DFT results

According to RPBE//rev-vdW-DF2, Rh2Si(102) [Pnma] (outer planes as cut: Rh/Si/Si2/Si at depths of 0.0/0.2/0.4/0.6 Å, axes: 5.5 × 3.9 × 7.4 Å) (remark: not checked against measurements) has a surface energy (at mid-range chemical potentials) of 1.80 J/m^2.
According to HSE06 on r2SCAN+rVV10 geometries, a free-standing (010) slab of polar orthorhombic (Pca21) ZrO2 with 6 cation layers (polar axis ∥ c, biaxial strain ε = -3%, uncapped) (remark: not checked against measurements) has a surface energy (mean of both faces, relative to the equally strained crystal) of 1.74 J/m^2, a total energy referenced to the zero-strain bulk monoclinic phase (space group P21/c) of 593.2 meV per cation, a bulk energy difference ΔE (equally strained parent crystal minus unstrained monoclinic P21/c) of 137.8 meV per cation and an unsigned vacuum potential jump ΔV_vac between opposite faces of 0.05 eV.
At the one-shot HSE06 on r2SCAN+rVV10 orbitals and geometries level, a free-standing (100) film of 6 cation layers cut from polar orthorhombic (Pca21) HfO2 (polar axis c, at +1.5% biaxial strain, bare) (remark: not checked against measurements; it may have no barrier to the lower form; only metastable) shows a surface energy (mean of both faces, relative to the equally strained crystal) of 1.52 J/m^2 and a total energy referenced to the zero-strain bulk monoclinic phase (space group P21/c) of 503.2 meV per cation.
According to HSE06 on r2SCAN+rVV10 geometries, a free-standing (001) film of 6 cation layers cut from anatase (I41/amd) TiO2 (in-plane lattice relaxed, with areas as cut, bare) (remark: not checked against measurements) has a surface energy (mean of both faces) of 0.87 J/m^2 and an unsigned vacuum potential jump ΔV_vac between opposite faces of 0.00 eV.
According to RPBE//rev-vdW-DF2, RhSi(101) [Pnma] (outer planes as cut: Si/Si/Si/Rh2 at depths of 0.0/1.1/1.6/1.8 Å, axes: 5.6 × 3.1 × 6.4 Å) (remark: not checked against measurements) has a surface energy (at mid-range chemical potentials) of 1.97 J/m^2.
According to optB88-vdW//rev-vdW-DF2, IrSi(011) [Pnma] (outer planes as cut: Ir2/Si2/Si2/Ir2 at depths of 0.0/0.8/1.9/2.7 Å, axes: 5.6 × 3.3 × 6.3 Å) (remark: not checked against measurements) has a surface energy of 2.49 J/m^2.
At the r2SCAN+rVV10 level, a free-standing (01-11) film of 8 cation layers cut from hexagonal (P-3m1) La2O3 (indices in the a, b, c = 3.9, 3.9, 6.1 Å setting, adsorbate-free) (remark: not checked against measurements) shows a surface energy (mean of both faces) of 0.93 J/m^2, an energy relative to the bulk hexagonal (P-3m1) phase of 198.9 meV per cation and an unsigned vacuum potential jump ΔV_vac between opposite faces of 0.00 eV.
At the RPBE//rev-vdW-DF2 level, RuAl(210) [Pm-3m] (outer planes as cut: Al/Ru/Al/Ru at depths of 0.0/0.7/1.3/2.0 Å) (remark: not checked against measurements) shows a surface energy (at mid-range chemical potentials) of 1.97 J/m^2.
According to one-shot HSE06 on r2SCAN+rVV10 orbitals and geometries, a free-standing (001) slab of monoclinic (P21/c) Hf0.5Zr0.5O2 with 6 cation layers (alternating Hf and Zr planes, 2 O adsorbed as peroxide on each surface per 27 Å² cell) (remark: not checked against measurements) has a surface energy (mean of both faces, relative to the crystal and free O2 at 0 K) of 2.08 J/m^2, an energy with respect to the bulk monoclinic (P21/c) phase and isolated O2 at 0 K of 576.4 meV per cation, a parent-crystal ΔE vs. bulk monoclinic (P21/c) of 0.1 meV per cation, an adsorption energy per O atom as peroxide, relative to the bare film and O2 (negative if favorable) of 0.448 eV and an ionization potential change ΔI compared with the bare slab (bulk valence band top to vacuum level, both faces averaged) of 1.15 eV.
At the optB88-vdW//rev-vdW-DF2 level, the (011) surface of Ni2Si [Pnma] (outer planes as cut: Ni2/Ni2/Ni2/Si2 at depths of 0.0/0.3/1.2/1.4 Å, axes: 5.0 × 3.7 × 7.0 Å) (remark: not checked against measurements) shows a surface energy (at mid-range chemical potentials) of 2.41 J/m^2.
At the RPBE//rev-vdW-DF2 level, NiSi2(210) [Fm-3m] (outer planes as cut: Ni/Si2/Ni/Si2 at depths of 0.0/0.6/1.2/1.8 Å) (remark: not checked against measurements) shows a surface energy (at mid-range chemical potentials) of 1.19 J/m^2.
According to r2SCAN+rVV10, a free-standing (110) film of 10 cation layers cut from zinc blende (F-43m) AlN (Miller indices referred to a 4.4 × 4.4 × 4.4 Å cell, 2×2 surface cell, 3 H2O adsorbed per 54 Å² cell on each surface) (remark: this method missed its lab check) has a surface energy (mean of both faces, relative to the crystal and free H2O at 0 K) of -0.43 J/m^2 and a total-energy change on adsorption per H2O added to the pristine slab (negative if stabilizing) of -3.566 eV.
According to r2SCAN+rVV10 on rescaled PBEsol geometries, Mo(750) [Im-3m] (off-cut from (110), not reconstructed) (remark: not checked against measurements) has a surface energy of 3.58 J/m^2. In experiments on Mo (Im-3m), the mean surface energy is 1.96 J/m² (at melting point).
According to rev-vdW-DF2, WAl5(10-11) [P6322] (outer planes as cut: Al/W/Al/W at depths of 0.0/0.3/0.6/0.9 Å) (remark: not checked against measurements) has a surface energy (at mid-range chemical potentials) of 2.53 J/m^2, a surface energy (Al-poor limit) of 2.45 J/m^2 and a surface energy (Al-rich limit) of 2.61 J/m^2.
According to PBEsol on r2SCAN+rVV10 geometries, a freestanding Ga2O3 membrane with (100) faces and 4 cation layers, taken from the β polymorph (C2/m) (indices in the a, b, c = 12.2, 3.0, 5.8 Å setting, adsorbate-free) (remark: not checked against measurements) has a surface energy (mean of both faces) of 0.58 J/m^2, an energy relative to the bulk β (C2/m) phase of 161.5 meV per cation and an unsigned vacuum potential jump ΔV_vac between opposite faces of 0.01 eV.
According to r2SCAN+rVV10 on rescaled PBEsol geometries, the (3 -1 1) surface plane of TiN [Fm-3m] (vicinal of (100), no reconstruction, 2nd-lowest-energy step termination at mid-range μ in PBEsol, lowest CN = 3 (Ti), N step excess of −0.5 atoms per period over bulk and terrace contributions) (remark: not checked against measurements; run without spin, though a magnetic state lies lower) has a surface energy (chemical potentials midway between the pure elements' limits) of 3.32 J/m^2.